At the DFT-r2SCAN level, Sc6SbS5 (space group C2/m) shows an elastic constant (C46) of 27.3 GPa.